| crystal | system | functional | remark | E_final (ref. neutral site + isolated H atom) [eV] |
|---|---|---|---|---|
| V_O defect in the interface region of a-Al2O3 on a-SiO2 | 6.1 Å into the amorphous SiO2 from interface 1, total charge 0, reaction: among the atoms of Si-Si + a free H atom, a step that forms Si-H | r2SCAN | one path at one site in one model; may include a change elsewhere in the stack; not checked against measurements | -3.51 |